Computed values

crystal  case  method  remark  segregation energy from a substitutional site in bulk RuAl (negative if bound) (most stable site) [eV]
Ru-site W at the [1-10] symmetric tilt Σ3 (111) grain boundary in CsCl-type RuAl  Γ = 1/0.62 atoms/nm²  RPBE  not checked against measurements  -0.79